HSE06 hybrid DFT gives the Ru_{Co} defect (next to 8 Si) in Co3MoSi5 [I-4m2] (on 1 of 12 sublattice sites) a ΔE_sub of 0.0 eV.
SevenNet-l3i5 (machine-learned potential) gives the Nb_{Ti} defect (site 2 of 2) in ordered Hf0.25Zr0.25Ti0.5N [P4mm] (on 1 of 8 sublattice sites) a ΔE_sub of 1.4 eV.
MACE-MPA-0 (machine-learned potential) gives Ga substituting for Hg in Na2HgSnSe4 [I-4] (1 in 4) a ΔE_sub of -0.9 eV.
DFT (PBEsol) predicts that the La_{Ba} defect in RuTiBa2O6 [Cmmm] (on 1 of 6 sublattice sites) (remark: doubtful) has a ΔE_sub of -1.8 eV.
PET-OMat-S (machine-learned potential) predicts that As substituting for Si (site 1 of 4) in Ge3Si [P3m1] (1 in 12) has a ΔE_sub of 0.3 eV.
r2SCAN meta-GGA predicts that Sc substituting for Ta in TaNi5 [Cmmm] (1 in 6) has a ΔE_sub of -0.1 eV.
MS0 predicts that the Cd_{Mg} defect (site 2 of 6) in CuYMg4 [Cmmm] (on 1 of 32 sublattice sites) (remark: doubtful: it includes the strain energy of another functional's geometry) has a ΔE_sub of -0.4 eV.
HSE06 hybrid DFT predicts that the Re_{Sb} defect (5-fold site) in orthorhombic Sb2S3 (on 1 of 16 sublattice sites) (remark: doubtful: it includes the strain energy of another functional's geometry) has a ΔE_sub of 1.4 eV.
r²SCAN+rVV10 predicts that the Zn_{Ge} defect in GeSe2 [I-42d] (on 1 of 10 sublattice sites) has a ΔE_sub of 1.1 eV.
r2SCAN meta-GGA gives the Ni_{Ir} defect in Co3Ir4Fe [C2/m] (on 1 of 16 sublattice sites) (remark: doubtful: the cells may be in different spin or electronic states, so their differences needn't come from the stated change) a ΔE_sub of -0.5 eV.
OFR2 gives the B_{C} defect in Al2V3C [P4132] (on 1 of 4 sublattice sites) a ΔE_sub of 0.6 eV.
HSE06 hybrid DFT gives the Ca_{Mg} defect in NiMgP [P4/nmm] (on 1 of 16 sublattice sites) a ΔE_sub of -0.3 eV.
HSE06 hybrid DFT predicts that the K_{Ba} defect in Zn4Mg4Ba3 [I-42m] (on 1 of 9 sublattice sites) has a ΔE_sub of 0.9 eV.
HSE06 hybrid DFT predicts that the Pb_{Ag} defect (site 1 of 7) in In2Ag7Au3 [P3m1] (on 1 of 28 sublattice sites) (remark: doubtful: it includes the strain energy of another functional's geometry) has a ΔE_sub of 0.3 eV.
r²SCAN+SOC gives the Ti_{Y} defect (site 2 of 3) in InSc2Y3N6 [Cm] (on 1 of 6 sublattice sites) a ΔE_sub of 0.8 eV.
r²SCAN+D3(BJ)-ATM gives the Ge_{Si} defect (site 5 of 5) in 15R-SiC (on 1 of 35 sublattice sites) (remark: doubtful: the cell isn't fully relaxed) a ΔE_sub of 1.4 eV.